First-principles data

monoclinic Ga₃SiCN₃ (Pm) | the study of doping limits (r2SCAN+rVV10, against HSE06's band edges) | n-type doping limit (E_CBM − E_F): 0.94 eV | E_F − E_V at the p-type doping limit: 2.10 eV
tetragonal CuHg₂AlSe₄ (I4̄) | the study of doping limits (r2SCAN+rVV10, against HSE06's band edges) | n-type doping limit (E_CBM − E_F): -0.02 eV | E_F − E_V at the p-type doping limit: 0.17 eV | larger of the n-type and p-type doping limits: 0.17 eV
rhombohedral LiGe₃SbTe₅ (R3m) | the study of doping limits (r2SCAN, against HSE06's band edges) | n-type doping limit (E_CBM − E_F): 1.03 eV | E_F − E_V at the p-type doping limit: 0.26 eV
orthorhombic CaGa₂Te₄ (Cccm) | the study of doping limits (r2SCAN+rVV10, against HSE06's band edges) | n-type doping limit (E_CBM − E_F): -0.29 eV | E_F − E_V at the p-type doping limit: 0.11 eV